First-principles data

According to r2SCAN, an O atom (bonded to 3 In at 2.08 to 2.22 Å) in amorphous InGaZnO4 of low density (5.53 g/cm³) (defect-free, quenched sample 5) (remark: such values missed their lab check; a learned potential made the glass) has a quadrupole coupling C_Q of ¹⁷O of 2.18 MHz and a field-gradient asymmetry η of 0.39.
According to r2SCAN, an O atom (bonded to 1 Ga and 3 Zn; 3.51 Å from the defect) at interstitial H (charge -1; as a hydroxyl; nearest metals Zn at 2.4 Å, Zn at 2.4 Å, Zn at 2.6 Å, Ga at 2.7 Å and Ga at 2.8 Å) in amorphous In-Ga-Zn oxide (In:Ga:Zn = 1:3:6) (remark: such values missed their lab check; a learned potential made the glass; metals trap two of the electrons, and in HSE06 such forms are almost never as stable as charge +1; includes a lasting rearrangement of the glass) has a quadrupole coupling C_Q of ¹⁷O of 2.77 MHz and a field-gradient asymmetry η of 0.78.
According to r2SCAN, an O atom (bonded to 1 In, 1 Ga and 2 Zn; to 2 In, 1 Ga and 1 Zn without the defect; 2.44 Å from the defect) at interstitial H (charge -1; as H on metal; nearest metals In at 1.9 Å, In at 2.1 Å, Ga at 2.2 Å, Zn at 3.0 Å and Zn at 3.1 Å) in amorphous mixed oxide of indium, gallium and zinc in the atomic proportions 5:1:3 (remark: such values missed their lab check; a learned potential made the glass; usually not the lowest form at this charge) has a quadrupole coupling C_Q of ¹⁷O of 2.94 MHz and a field-gradient asymmetry η of 0.67.
According to LAK on r2SCAN geometries, an O atom (bonded to 1 In, 1 Ga and 2 Zn; 3.15 Å from the defect) at an O vacancy holding one H (charge -1; as H on metal; the missing O was bonded to 1 In, 1 Ga and 1 Zn; nearest metals Zn at 1.9 Å, In at 2.2 Å, Ga at 2.4 Å, Ga at 3.0 Å and Ga at 3.4 Å) in amorphous In-Ga-Zn oxide (In:Ga:Zn = 2:1:1) (remark: such values missed their lab check; a learned potential made the glass; metals trap two of the electrons, and in HSE06 such forms are almost never as stable as charge +1; includes a lasting rearrangement of the glass) has a quadrupole coupling C_Q of ¹⁷O of -2.44 MHz.
According to LAK on r2SCAN geometries, an O atom (bonded to 2 In and 2 Zn; 3.80 Å from the defect) at interstitial H (charge -1; as a hydroxyl; nearest metals Ga at 2.5 Å, Ga at 2.6 Å, Ga at 2.6 Å, Ga at 2.6 Å and In at 2.6 Å) in amorphous In-Ga-Zn oxide (In:Ga:Zn = 1:2:1) (remark: such values missed their lab check; a learned potential made the glass; metals trap two of the electrons, and in HSE06 such forms are almost never as stable as charge +1) has a quadrupole coupling C_Q of ¹⁷O of -1.36 MHz.
According to r2SCAN, an O atom (bonded to 1 In and 2 Ga; 2.83 Å from the defect) at an O vacancy holding one H (charge +1; as H on metal; the missing O was bonded to 3 Ga; nearest metals Ga at 1.8 Å, Ga at 1.8 Å, Ga at 2.2 Å, Ga at 3.5 Å and Ga at 3.9 Å) in a-In-Ga-O (cation ratio In:Ga = 1:5) (remark: such values missed their lab check; a learned potential made the glass) has a quadrupole coupling C_Q of ¹⁷O of 5.01 MHz and a field-gradient asymmetry η of 0.43.
According to LAK on r2SCAN geometries, an O atom (bonded to 2 In and 1 Ga; 2.09 Å from the defect) at an O vacancy holding one H (charge -1; as H on metal; the missing O was bonded to 3 In and 1 Ga; nearest metals Ga at 1.6 Å, In at 1.7 Å, In at 2.3 Å, In at 2.5 Å and Ga at 3.7 Å) in amorphous mixed oxide of indium, gallium and zinc in the atomic proportions 3:2:1 (remark: such values missed their lab check; a learned potential made the glass; it may ionize in a larger cell; metals trap two of the electrons, and in HSE06 such forms are almost never as stable as charge +1) has a quadrupole coupling C_Q of ¹⁷O of 4.95 MHz.
At the LAK on r2SCAN geometries level, an O atom (bonded to 2 In and 1 Ga; 2.70 Å from the defect) at an O vacancy holding two H (charge +2; as one H on metal and a hydroxyl; the missing O was bonded to 1 In and 2 Ga; nearest metals Ga at 1.8 Å, In at 2.1 Å, Ga at 2.2 Å, In at 3.3 Å and Ga at 3.6 Å) in amorphous In-Ga oxide (In:Ga = 1:2) (remark: such values missed their lab check; a learned potential made the glass; the structure isn't a minimum in HSE06) shows a quadrupole coupling C_Q of ¹⁷O of 4.52 MHz.
At the r2SCAN level, an O atom (bonded to 1 In, 1 Ga and 2 Zn at 1.85 to 2.54 Å) in amorphous mixed oxide of indium, gallium and zinc in the atomic proportions 3:1:2 (no defects, quench #7) (remark: such values missed their lab check; a learned potential made the glass) shows a quadrupole coupling C_Q of ¹⁷O of 3.62 MHz and a field-gradient asymmetry η of 0.51.
According to r2SCAN with semicore states, an O atom (bonded to 3 In and 1 Ga at 1.86 to 2.44 Å) in amorphous mixed oxide of indium, gallium and zinc in the atomic proportions 4:1:1 (no defects, quench #4) (remark: such values missed their lab check; a learned potential made the glass) has a quadrupole coupling C_Q of ¹⁷O of -3.11 MHz.
At the LAK on r2SCAN geometries level, an O atom (bonded to 3 In; to 4 In without the defect; 2.74 Å from the defect) at an O vacancy (charge +2; the missing O was bonded to 3 In and 1 Zn; nearest metals In at 2.5 Å, In at 2.5 Å, In at 2.6 Å, Zn at 2.7 Å and In at 3.3 Å) in amorphous In-Ga-Zn oxide (In:Ga:Zn = 10:1:1) (remark: such values missed their lab check; a learned potential made the glass) shows a quadrupole coupling C_Q of ¹⁷O of 2.32 MHz.
According to r2SCAN with semicore states, an O atom (bonded to 2 In and 2 Zn at 2.01 to 2.37 Å) in amorphous In-Ga-Zn oxide (In:Ga:Zn = 1:1:2) (defect-free, quenched sample 2) (remark: such values missed their lab check; a learned potential made the glass) has a quadrupole coupling C_Q of ¹⁷O of -2.79 MHz.
According to LAK on r2SCAN geometries, an O atom (bonded to 2 In, 1 Ga and 1 Zn; 2.84 Å from the defect) at an O vacancy holding one H (charge -1; as H on metal; the missing O was bonded to 1 In, 1 Ga and 1 Zn; nearest metals In at 1.7 Å, In at 2.0 Å, In at 2.3 Å, Zn at 2.3 Å and Zn at 3.7 Å) in amorphous mixed oxide of indium, gallium and zinc in the atomic proportions 5:1:6 (remark: such values missed their lab check; a learned potential made the glass; the structure isn't a minimum in HSE06; metals trap two of the electrons, and in HSE06 such forms are almost never as stable as charge +1) has a quadrupole coupling C_Q of ¹⁷O of 2.99 MHz.
At the LAK on r2SCAN geometries level, an O atom (bonded to 3 In and 1 Zn at 1.99 to 2.37 Å) in a-In-Zn-O (cation ratio In:Zn = 2:1) (no defects, quench #1) (remark: such values missed their lab check; a learned potential made the glass) shows a quadrupole coupling C_Q of ¹⁷O of -1.68 MHz.
According to LAK on r2SCAN geometries, an O atom (bonded to 3 In; 3.61 Å from the defect) at interstitial H (charge -1; as H on metal; nearest metals In at 1.8 Å, In at 2.0 Å, Ga at 2.8 Å, In at 3.0 Å and Ga at 3.1 Å) in a-In-Ga-O (cation ratio In:Ga = 3:1) (remark: such values missed their lab check; a learned potential made the glass; usually not the lowest form at this charge) has a quadrupole coupling C_Q of ¹⁷O of 5.01 MHz.
At the r2SCAN level, an O atom (bonded to 1 In, 1 Ga and 2 Zn; 3.03 Å from the defect) at interstitial H (charge -1; as H on metal; nearest metals Ga at 1.6 Å, Zn at 2.0 Å, In at 2.7 Å, Zn at 3.0 Å and Zn at 3.3 Å) in amorphous mixed oxide of indium, gallium and zinc in the atomic proportions 4:2:3 (remark: such values missed their lab check; a learned potential made the glass; usually not the lowest form at this charge) shows a quadrupole coupling C_Q of ¹⁷O of -2.18 MHz and a field-gradient asymmetry η of 0.59.
At the LAK on r2SCAN geometries level, an O atom (bonded to 1 Ga and 2 Zn; 4.00 Å from the defect) at an O vacancy holding one H (charge +1; as H on metal; the missing O was bonded to 4 Zn; nearest metals Zn at 1.8 Å, Zn at 2.0 Å, Zn at 2.5 Å, Zn at 3.0 Å and Ga at 3.0 Å) in a-Ga-Zn-O (cation ratio Ga:Zn = 1:2) (remark: such values missed their lab check; a learned potential made the glass) shows a quadrupole coupling C_Q of ¹⁷O of 4.69 MHz.
At the r2SCAN level, an O atom (bonded to 1 In and 2 Ga; 3.64 Å from the defect) at an O vacancy holding one H (charge +1; as H on metal; the missing O was bonded to 4 In; nearest metals In at 2.2 Å, In at 2.3 Å, In at 2.4 Å, In at 2.5 Å and In at 3.7 Å) in amorphous In-Ga oxide (In:Ga = 1:1) (remark: such values missed their lab check; a learned potential made the glass) shows a quadrupole coupling C_Q of ¹⁷O of 4.52 MHz and a field-gradient asymmetry η of 0.06.
According to LAK on r2SCAN geometries, an O atom (bonded to 4 Ga; 2.87 Å from the defect) at an O vacancy (charge 0; the missing O was bonded to 2 Ga; nearest metals Ga at 1.3 Å, Ga at 1.6 Å, Ga at 3.0 Å, Ga at 3.5 Å and Ga at 3.7 Å) in Ga₂O₃ with an amorphous structure (remark: such values missed their lab check; a learned potential made the glass; includes a lasting rearrangement of the glass; the sign means little, as η is near 1) has a quadrupole coupling C_Q of ¹⁷O of 1.79 MHz.
At the r2SCAN level, an O atom (bonded to 3 Ga; 2.38 Å from the defect) at interstitial H (charge +1; as a hydroxyl; nearest metals Ga at 2.3 Å, Zn at 2.6 Å, Ga at 2.9 Å, In at 3.1 Å and Ga at 3.2 Å) in amorphous In-Ga-Zn oxide (In:Ga:Zn = 2:2:1) (remark: such values missed their lab check; a learned potential made the glass; includes a lasting rearrangement of the glass) shows a quadrupole coupling C_Q of ¹⁷O of 4.49 MHz and a field-gradient asymmetry η of 0.08.